DFT results

monoclinic Fe3CoSi8 (space group C2/m, monoclinic), partner: SrTiO3(001), face: (0 1 0) by a learned potential, on a structure that it relaxed and DFT didn't => work of adhesion at the interface with SrTiO3(001) by machine-learned force field (MLFF-optimised geometry, not DFT-optimised) 2.02 J/m2, MLIP wetting ratio with SrTiO3(001) (MLIP-relaxed structure, no DFT relaxation) 0.46